Calculated properties

Rb6TlAlO6 [Cm] / mBJ / calculated band gap 2.86 eV
GeSb2Se2Te2 [Pmm2] / DFT (PBE) / calculated band gap 0.00 eV
ordered GeS0.5Se0.25Te0.25 [Pm], under biaxial strain of +1% in the (001) plane / DFT (LDA) / calculated band gap 0.76 eV
thallium arsenic selenide (Tl3AsSe3) [R3m], sheared by +1.5% between the [1-100] and [11-20] axes / PBE0@PBE / calculated band gap 1.59 eV [lab value: unstrained Tl3AsSe3 (R3m): band gap 1.3 eV]